- Ta3Nb3Sn2 (Pmm2): MACE-MPA-0 (machine-learned potential) (remark: without LO-TO splitting) highest zone-center phonon 158 cm-1